DFT results

TS1 for OH⁻-induced cleavage of the Si-Si bond of the Si cluster model SiH(SiH3)2-SiH3 in water, 6 further explicit waters, etchant at 1 mol/L, associative path; at this point: Si-O forms by B3LYP-D4/C-PCM → Si(central)–Si(leaving) bond length 2.411 angstrom, imaginary frequency (absolute value) 110 cm^-1, Si···O distance for the bond being formed 2.240 angstrom, angle of the bond being formed to the leaving-group bond 176 °
the intermediate in the aqueous oxidation of the Si-Si bond of Si(OH)F-Si on an edge of a ten-atom cage cut from silicon and capped with H, as on a (100) face (a cluster model of silicon) by H2O2 with F⁻, 3 further explicit waters, etchant at 1 mol/L, its parts already together, multistep oxidation; at this point: adduct by B3LYP-D4/C-PCM → Si(central)–Si(leaving) bond length 2.376 angstrom
third intermediate in the aqueous cleavage of the Si-Si bond of SiHF2-SiH3 (a cluster model of silicon) by HF2⁻ with NH4⁺, 3 further explicit waters, etchant at 1 mol/L, its parts already together, associative path; at this point: with the bond broken and a new group on the center by B3LYP-D4/C-PCM → Si(central)–Si(leaving) bond length 5.394 angstrom
first transition state in the aqueous cleavage of the Si-Si bond of Si(SiH3)2(OH)-SiH3 (a cluster model of silicon) by water (helped by NH3), 3 further explicit waters, etchant at 1 mol/L, direct path with no adduct; at this point: Si-O forms, Si-Si breaks and H transfer by B3LYP-D4/C-PCM → Si(central)–Si(leaving) bond length 2.505 angstrom, imaginary frequency (absolute value) 468 cm^-1, Si···O distance for the bond being formed 1.926 angstrom, angle of the bond being formed to the leaving-group bond 177 °
reactant complex of the gas-phase oxidative addition TaHCp2 + Si2H6 → TaH(SiH3)2Cp2, triplet state by ωB97X-D3(BJ) → interatomic distance for the Si–Si bond that undergoes cleavage 2.33 angstrom, Mayer BO for the Si-Si bond that undergoes cleavage 0.94, Ta···Si separation for the shorter bond made in the reaction 3.96 angstrom, MBO of the shorter Ta–Si bond formed by the reaction 0.05, tantalum–silicon distance of the longer bond formed during the reaction 4.14 angstrom, tantalum–silicon Mayer bond order for the longer bond formed during the reaction 0.03
first transition state in the aqueous oxidation of the Si-Si bond of SiH2-SiH2 in the ring SiH2(SiH2)5 (a cluster model of amorphous silicon) by H2O2, 3 further explicit waters, etchant at 1 mol/L, multistep oxidation; at this point: Si-O forms and 2 H transfers by B3LYP-D4/C-PCM → Si(central)–Si(leaving) bond length 2.360 angstrom, imaginary frequency (absolute value) 486 cm^-1, Si···O distance for the bond being formed 2.021 angstrom, angle of the bond being formed to the leaving-group bond 85 °
first saddle point on the aqueous pathway for Si-Si bond cleavage in SiH2(SiH3)-SiH3 (Si cluster model) by HF, 1 further explicit water, etchant at 1 mol/L, associative path; at this point: Si-F forms and H transfer by B3LYP-D4/C-PCM → Si(central)–Si(leaving) bond length 2.355 angstrom, imaginary frequency (absolute value) 193 cm^-1, Si···F distance for the bond being formed 1.886 angstrom, angle of the bond being formed to the leaving-group bond 87 °
the first transition state in the aqueous oxidation of the Si-Si bond of Si(SiH3)(OH)2-SiH3 (a cluster model of silicon) by H2O2, 1 further explicit water, etchant at 1 mol/L, multistep oxidation; at this point: Si-O forms and 2 H transfers by B3LYP-D4/C-PCM → Si(central)–Si(leaving) bond length 2.370 angstrom, imaginary frequency (absolute value) 267 cm^-1, Si···O distance for the bond being formed 1.898 angstrom, angle of the bond being formed to the leaving-group bond 83 °
the transition state of the gas-phase reaction CoCp(CO) + Si(OH)3(Si(OH)3) → Co(Si(OH)3)2Cp(CO), singlet path; second reactant: a molecular model of an oxygen vacancy, which is an Si-Si bond; surface modeled: silica by ωB97X-D3(BJ) (remark: another of the model's groups binds in the highest saddle, which may lie too low; spin-contaminated) → Si···Si distance (breaking bond) 2.38 angstrom, breaking-bond Si-Si bond order (Mayer) 0.72, d(Co-Si), shorter forming bond 2.63 angstrom, shorter forming Co-Si bond, Mayer bond order 0.24, cobalt–silicon distance in the longer forming bond 2.70 angstrom, Co–Si Mayer BO, longer forming bond 0.28
transition state in the aqueous oxidation of the Si-Si bond of Si(OH)-Si at a corner of a ten-atom cage cut from silicon and capped with H, as on a (111) face (a cluster model of silicon) by ClO⁻, 3 further explicit waters, etchant at 1 mol/L, one-step oxidation; at this point: 2 Si-O bonds form, Si-Si breaks and O-Cl breaks by B3LYP-D4/C-PCM → Si(central)–Si(leaving) bond length 2.358 angstrom, imaginary frequency (absolute value) 98 cm^-1, Si···O distance for the bond being formed 2.252 angstrom, angle of the bond being formed to the leaving-group bond 81 °
the first transition state in the aqueous oxidation of the Si-Si bond of Si(OH)-Si at a corner of a ten-atom cage cut from silicon and capped with H, as on a (111) face (a cluster model of silicon) by H2O2 with HCl, 3 further explicit waters, etchant at 1 mol/L, its parts already together, multistep oxidation; at this point: Si-O forms and H transfer by B3LYP-D4/C-PCM → Si(central)–Si(leaving) bond length 2.365 angstrom, imaginary frequency (absolute value) 159 cm^-1, Si···O distance for the bond being formed 2.071 angstrom, angle of the bond being formed to the leaving-group bond 82 °
transition state in the aqueous oxidation of the Si-Si bond of Si(SiH3)(OH)2-SiH3 (a cluster model of silicon) by Cl2, 3 further explicit waters, etchant at 1 mol/L, one-step oxidation; at this point: 2 Si-Cl bonds form, Si-Si breaks and Cl-Cl breaks by B3LYP-D4/C-PCM → Si(central)–Si(leaving) bond length 2.530 angstrom, imaginary frequency (absolute value) 206 cm^-1, Si···Cl distance for the bond being formed 2.945 angstrom, angle of the bond being formed to the leaving-group bond 60 °
third TS in breaking the Si-Si bond of the silicon model cluster Si(SiH3)(OH)2-SiH3 with HF2⁻ ions in water, 1 further explicit water, etchant at 1 mol/L, associative path; at this point: 2 H transfers by B3LYP-D4/C-PCM → Si(central)–Si(leaving) bond length 4.570 angstrom, imaginary frequency (absolute value) 511 cm^-1
third TS in breaking the Si-Si bond of the silicon model cluster SiF3-SiH2F with OH⁻ ions in water, 3 further explicit waters, etchant at 1 mol/L, associative path; at this point: 2 H transfers by B3LYP-D4/C-PCM → Si(central)–Si(leaving) bond length 4.240 angstrom, imaginary frequency (absolute value) 524 cm^-1
the first intermediate in the aqueous oxidation of the Si-Si bond of SiH2(NH2)-SiH3 (a cluster model of silicon-rich nitride) by H2O2, 3 further explicit waters, etchant at 1 mol/L, multistep oxidation; at this point: with the bond whole by B3LYP-D4/C-PCM → Si(central)–Si(leaving) bond length 2.337 angstrom
intermediate in aqueous ClO⁻ oxidation of the Si-Si bond in the SiF3-SiH3 silicon cluster model, 3 further explicit waters, etchant at 1 mol/L, multistep oxidation; at this point: adduct by B3LYP-D4/C-PCM → Si(central)–Si(leaving) bond length 2.347 angstrom, length of the new Si-O bond 1.676 angstrom, angle between the newly bound group and the leaving group at the reaction center 124 °
the third transition state in the aqueous cleavage of the Si-Si bond of Si(SiH3)F2-SiH3 (a cluster model of silicon) by OH⁻, no further explicit waters, etchant at 1 mol/L, associative path; at this point: H transfer by B3LYP-D4/C-PCM → Si(central)–Si(leaving) bond length 4.080 angstrom, imaginary frequency (absolute value) 436 cm^-1
first transition state in the aqueous cleavage of the Si-Si bond of SiF3-SiH3 (a cluster model of silicon) by water (helped by NH3), 3 further explicit waters, etchant at 1 mol/L, associative path; at this point: Si-O forms and 2 H transfers by B3LYP-D4/C-PCM → Si(central)–Si(leaving) bond length 2.331 angstrom, imaginary frequency (absolute value) 126 cm^-1, Si···O distance for the bond being formed 2.257 angstrom, angle of the bond being formed to the leaving-group bond 83 °
intermediate in the aqueous oxidation of the Si-Si bond of SiH(OH)-Si on an edge of a ten-atom cage cut from silicon and capped with H, as on a (100) face (a cluster model of silicon) by peracetic acid with HF, 3 further explicit waters, etchant at 1 mol/L, its parts already together, multistep oxidation; at this point: adduct by B3LYP-D4/C-PCM → Si(central)–Si(leaving) bond length 2.381 angstrom
third TS in breaking the Si-Si bond of the silicon model cluster Si(OH)3-SiH2F with OH⁻ ions in water, 3 further explicit waters, etchant at 1 mol/L, associative path; at this point: H transfer by B3LYP-D4/C-PCM → Si(central)–Si(leaving) bond length 4.034 angstrom, imaginary frequency (absolute value) 1105 cm^-1
first intermediate in the aqueous cleavage of the Si-Si bond of Si(OH)3-Si(OH)3 (a cluster model of silicon) by water, 3 further explicit waters, in pure water, associative path; at this point: adduct by B3LYP-D4/C-PCM → Si(central)–Si(leaving) bond length 2.351 angstrom